Calculated properties

| Crystal | Symmetry | System | Functional | Remark | Result |
|---|---|---|---|---|---|
| rock salt ZnO with Na on 4.17% of the cation sites and Al on 4.17% of the cation sites | - | stress-free, one quasi-random Zn44Na2Al2O48 cell | DFT (PBEsol) | not checked against measurements | a-axis lattice constant 4.265 Å |
| SiO2 on a 4H-SiC(1-100) substrate | - | Si atom (bonded to 4 O at 1.59 to 1.65 Å; 3.3 Å from the defect's centre; 2.0 Å into the amorphous SiO2 from the interface) at a Si dangling bond (backed by three C) (charge 0; spin moment 1 μB; 0.4 Å into the 4H-SiC from the interface) in a stack | hybrid DFT (HSE06) | one small model of the interface | q_Si (IAO, ground state) 1.77 e |
| zinc-blende ZnSe | F-43m | In on Zn's site, charge +1, no free-carrier scattering, 1e20 defects/cm³ | PBEsol (partly with r2SCAN force constants) + T-matrix and Boltzmann transport | the same calculation in r2SCAN missed its lab check on dopants that give free carriers; the defect's scattering is probably a little low | lattice thermal conductivity κL at 300 K for a boundary mean free path of 20 nm 3.55 W/(m·K); lattice thermal conductivity κL at 300 K for a boundary mean free path of 100 nm 6.95 W/(m·K); lattice thermal conductivity κL at 300 K for a boundary mean free path of 1000 nm 12.0 W/(m·K) |
| reaction MoO2Br2* + B* → MoO2Br* + BBr* on Mo(321) precovered with 16.2 B per nm² | - | periodic surface cell of 1.11 square nanometres | harmonic transition-state theory on RPBE//rev-vdW-DF2 | it may split as it lands; the search may have missed a lower arrangement of the layer; may be too fast, as any rise to the separated fragments isn't counted | log10(kf/s⁻¹) at 200 °C, per site at unit coverages 2.7; log10(kf/s⁻¹) at 300 °C, per site at unit coverages 4.6; log10(kf/s⁻¹) at 400 °C, per site at unit coverages 5.9 |
| shorted capacitor of tetragonal (P42/nmc) Hf0.5Zr0.5O2 (100) between RuAl(110) electrodes | - | 8 cation planes thick, ordered alloy, clamped to the polar phase's lattice, pseudocubic indices, fourfold axis in the plane along the polar phase's long axis, CsCl-type RuAl strained to fit the film, abrupt single-domain model | TASK on r2SCAN+rVV10 geometries | the same calculation in HSE06 missed its lab check | ΦBn averaged over both interfaces 1.58 eV; two-interface average hole barrier Φh 3.99 eV |
| a-In–Ga–Zn–O with cation ratio In:Ga:Zn = 2:3:1 | - | O atom (bonded to 2 Ga and 1 Zn at 1.83 to 1.99 Å), sample 4, generated by quenching, no defect introduced | LAK on r2SCAN geometries | such values missed their lab check; a learned potential made the glass | ¹⁷O quadrupole coupling constant (C_Q) 5.37 MHz |
| gaseous AsMe2(OtBu) | - | name: (tert-butoxy)dimethylarsine | PBE0-D3(BJ)//ωB97X-D3(BJ) | not checked against measurements | vertical IP 8.33 eV; adiabatic ionization energy 7.81 eV |
| amorphous indium gallium oxide with an atomic In:Ga ratio of 2:1 | - | O atom (bonded to 3 Ga at 1.86 to 2.07 Å), sample 5, generated by quenching, no defect introduced | r2SCAN with semicore states | such values missed their lab check; a learned potential made the glass | ¹⁷O quadrupole coupling constant (C_Q) -4.17 MHz |
| interstitial H near the interface of Al2SiO5 on GaN(0001) | - | 2.3 Å into the amorphous Al2SiO5 from interface 2, the N face, (000-1), of GaN against Al2SiO5, bonded to 2 O at charge +1, bonded to 1 Al at charge -1 | HISS | one site in one model; shallow levels aren't counted | thermodynamically stable charge state for EF at the GaN valence band maximum 1 e; stable charge q at the GaN conduction-band edge Fermi level position -1 e |
| bare (0001)-oriented cobalt surface | - | C atom (bonded to H, 2 C and Ru, and to Co of the surface) of intact adsorbed RuCp2, surface coverage 1.19 nm⁻² | PBEsol ΔSCF on r2SCAN+rVV10 geometries | its lab check passed, but had no case like this; partly dissociated, with a bond stretched by over 18%; at best metastable, as a reacted form is lower | C 1s BE (vs. EF, one-point calibration to experiment) 284.33 eV |
| HfB2 | P6/mmm | O migration by the interstitial mechanism, in the fastest direction, along [001] | r2SCAN + harmonic transition-state theory | not checked against measurements; most of the impurity would be trapped at vacancies, so a measured diffusivity would be lower | log₁₀ D (D in m²/s) at 100 °C -19.9; log₁₀ D (D in m²/s) at 400 °C -13.6; log₁₀ D (D in m²/s) at 800 °C -10.7; diffusion activation energy Q (from the slope of the Arrhenius plot at 400 °C) 1.04 eV; log10 of the diffusion pre-exponential factor D0 (m²/s) at 400 °C -5.8 |
| an O vacancy near the interface of amorphous Al2O3 on amorphous SiO2 | - | 1.2 Å into the amorphous Al2O3 from interface 2, total charge +1, reaction: H in the O vacancy → the vacancy + H on a nearby anion | HISS | one path at one site in one model; may include a change elsewhere in the stack; not checked against measurements | reaction energy ΔEr (EFS − EIS) 1.38 eV |
| cubic ordered Ga0.75Al0.25P | P-43m | Li substituting for Al, ordered alloy | hybrid DFT (HSE06) | a charge may not be stable | highest thermodynamically stable charge state 4 e |
| bare rutile GeO2(110) | - | etch step SF4(g) → F (on 1 Ge) + SF3 (on 1 O) (SF4 breaking its S-F bond), 1.07 nm² cell | r2SCAN+rVV10 | sensitive to the slab's thickness | change in zero-point energy from the separated reactants to the product 0.04 eV |
| O atom in an interstitial position near the boundary between orthorhombic Hf0.5Zr0.5O2(100) and amorphous SiO2 | - | 1.0 Å inside a-SiO2 from interface 2, coordinated by 1 O (q = +2) or by 1 Hf and 1 Si (q = -2) | TASK | one site in one model; a metastable level in HSE06; includes a wider rearrangement of the stack; the defect moves or rebonds away from this site; its depth differs with its charge; the same calculation in HSE06 missed its lab check | Fermi energy, from the orthorhombic Hf0.5Zr0.5O2 VBM, at which charge states +2 and +1 are equally stable 2.82 eV; Fermi energy, from the orthorhombic Hf0.5Zr0.5O2 VBM, at which charge states 0 and -1 are equally stable 2.68 eV; Fermi energy, from the orthorhombic Hf0.5Zr0.5O2 VBM, at which charge states -1 and -2 are equally stable 0.72 eV |
| diamond-cubic germanium | Fd-3m | S–Ga defect pair (S_Ge–Ga_Ge), at the measured lattice, charge 0, spin 1/2, about C3v symmetry, nucleus: S with 3 Ge at 2.48 to 2.49 Å and 1 Ga at 2.52 Å, part of the defect, 2.48 Å from the atom with the most spin | r2SCAN on HSE06 geometries | the cell is far too small for this state; sensitive to the k-mesh | ³³S NQCC 9.20 MHz; atomic spin population (Voronoi partitioning) 0.056 electrons |